Ti4WAu3 (P4/mmm) | DFT-r2SCAN | spontaneous magnetization 0.24 T | spin polarisation P(E_F) 23 %
Mg2ZrRh4Sn (#123) | DFT-r2SCAN | CIELAB lightness 77 | a* -1 | color parameter b* 2 | C* 3
Ti2Pt2InBi (#122) | DFT-r2SCAN | hole eff. mass (ab plane) 1.4 mₑ | effective hole mass along the crystallographic c axis 1.4 mₑ
BaCaGa2 (Pnma) | DFT-r2SCAN | bare plasma frequency ω_pl 1.20 eV | √⟨v_F²⟩ 2.47 ×10⁵ m/s | product of resistivity and mean free path 93.8 ×10⁻¹⁶ Ω m² | lowest Drude plasma frequency 1.02 eV | ω_p,max 1.27 eV | product of bulk resistivity and mean free path (ρ_0λ) along the optimal axis 81.2 ×10⁻¹⁶ Ω m²
BaCu2O3 (#65) | DFT-r2SCAN | n-type DOS effective mass 4.6 mₑ | effective DOS N_c (T = 300 K) 2.4e+20 per cm³ | spacing of the two lowest conduction bands in the spin channel of the CBM 0.33 eV | hole mass 1.4 mₑ | m*_DOS,h 5.7 mₑ | 300 K effective density of valence-band states N_V 3.4e+20 per cm³
PbSeO4 (P21/c) | DFT-r2SCAN | electron effective mass along b 0.46 mₑ | electron effective mass along [001] 0.73 mₑ | effective electron mass along a* 1.0 mₑ
YInO3 (P63cm) | DFT-r2SCAN | average Bader charge of Y 2.26 e | average Bader charge of In 1.90 e | average Bader charge of O -1.39 e
LaAgZn (#12) | DFT-r2SCAN | stiffness matrix element C11 77.0 GPa | stiffness matrix element C12 45.5 GPa | stiffness matrix element C13 46.5 GPa | stiffness matrix element C22 108 GPa | stiffness matrix element C23 51.1 GPa | stiffness matrix element C33 65.9 GPa
Pd5Sb (#65) | DFT-r2SCAN | stiffness matrix element C11 210 GPa | stiffness matrix element C12 151 GPa | stiffness matrix element C13 135 GPa | stiffness matrix element C22 202 GPa | stiffness matrix element C23 167 GPa | stiffness matrix element C33 210 GPa
Sr4SnS5 (#79) | r2SCAN+rVV10 | band gap pressure coefficient -106 meV/GPa | theoretical volume deformation potential of the band gap a_V 5.47 eV | theoretical change in the smallest direct energy gap per unit volumetric strain 3.44 eV | B 51.7 GPa
Nb2In5 (#127) | DFT-r2SCAN | average volume per atom 21.6 Å³/atom
NaAl(PO4)F (C2/c) | r2SCAN+SOC | VB spin splitting 0.00 meV | valence-band spin-splitting constant 0.00 eV Å | spin-splitting energy ΔE (CB) 0.00 meV | linear spin-splitting coefficient of the conduction band 0.00 eV Å